When a substitutional Ni impurity at the Zn site in ZrTiZn4 intermetallic (F-43m, No. 216) (1 in 16) is calculated with HSE06 (remark: doubtful), the total spin magnetic moment of the cell is 11.53 μB. We ran GGA-PBEsol on P substituting for O in BaLu2O4 (I41/amd) (1 in 16) and found that its total spin magnetic moment of the cell is 1 μB. When Ti substituting for Sn in SnSb2Te4 (R-3m) (1 in 4) is calculated with LDA+U (remark: doubtful: the moment doesn't fit the electron count, so bands are partly filled on this k-mesh), the total spin magnetic moment of the cell is 1.597 μB and the max. atomic spin moment m_s is 1.085 μB. When P substituting for Ge in Ni2GeO4 (Fd-3m) (1 in 8) is calculated with GGA-PBEsol, the total spin magnetic moment of the cell is 31 μB and the max. atomic spin moment m_s is 1.548 μB. When Na substituting for Fe in FeGa3 (P42/mnm) (1 in 8) is calculated with BEEF-vdW (remark: doubtful), the total spin magnetic moment of the cell is 0.370 μB and the max. atomic spin moment m_s is 0.093 μB. When a neutral Ra-on-Zr antisite defect in radium zirconium tin oxide (Ra2ZrSnO6) (Fm-3m, No. 225) (40-atom cell) is calculated with GGA-PBEsol (remark: doubtful), the total spin magnetic moment of the cell is 0.249 μB and the max. atomic spin moment m_s is 0.032 μB. We ran GGA-PBEsol on a substitutional Mo impurity at the Nb site in wolframite-type gallium orthoniobate (1 in 8) and found that its total spin magnetic moment of the cell is 1 μB and its max. atomic spin moment m_s is 0.492 μB. We ran mTASK on a neutral Bi interstitial in Ba3Rh2BiO9 (P-3m1) (30-atom cell) and found that its total spin magnetic moment of the cell is 2.985 μB and its max. atomic spin moment m_s is 0.979 μB. We ran LDA on a substitutional P impurity at the O site in spinel magnesium orthogermanate (1 in 32) and found that its total spin magnetic moment of the cell is 1 μB and its max. atomic spin moment m_s is 0.805 μB. We ran mBEEF on a neutral missing Br atom (3-fold site) in potassium gold bromide (KAuBr6) (P-1, No. 2) (32-atom cell) and found that its total spin magnetic moment of the cell is 1 μB and its max. atomic spin moment m_s is 0.322 μB. We ran r2SCAN+rVV10 on P substituting for S in In6Se5S (P3m1) (1 in 4) and found that its total spin magnetic moment of the cell is 1 μB and its max. atomic spin moment m_s is 0.288 μB. We ran r²SCAN on a substitutional Zr impurity at the vanadium site in gadolinium orthovanadate (I41/amd, No. 141) (25% Zr) and found that its total spin magnetic moment of the cell is 27 μB and its max. atomic spin moment m_s is 6.939 μB. When a neutral missing P atom (site 4 of 8) in indium gallium aluminum phosphide (In6GaAlP8) (R3m, No. 160) (48-atom cell) is calculated with GGA-PBEsol (remark: doubtful), the total spin magnetic moment of the cell is 0.500 μB and the max. atomic spin moment m_s is 0.052 μB. We ran r2SCAN+rVV10 on a substitutional As impurity at the Ni site (site 1 of 2) in calcium nickel oxide (CaNi4O8) (R-3m, No. 166) (1 in 8) and found that its total spin magnetic moment of the cell is 5 μB and its max. atomic spin moment m_s is 1.691 μB. We ran vdW-DF2 on Bi substituting for S in AgCNS (C2/c) (1 in 8) and found that its total spin magnetic moment of the cell is 1 μB and its max. atomic spin moment m_s is 0.257 μB. We ran GGA-PBEsol on P substituting for Ni in BaNiO3 (P63mc) (16.7% P) and found that its total spin magnetic moment of the cell is 1 μB.